Calculated properties

According to HISS, Rh5Cu (space group P4/mmm) (at 16 GPa) has a theoretical band gap of 0.00 eV.
At the DFT-r2SCAN level, monoclinic CdZn3Hg2S5Se (space group Cm) (remark: without LO-TO splitting) shows a highest zone-center phonon of 319 cm-1.